* CsMnFeTe3 [Imm2]: r2SCAN+rVV10 magnetic moment per atom 0.0 μB/atom
* BeCO3 (beryllium carbonate) [P21]: hybrid DFT (HSE06) magnetic moment per atom 0.0 μB/atom